DFT results

r2SCAN run on Cu3Se8 (copper selenide) (R-3) finished: calculated electronic band gap = 0.00 eV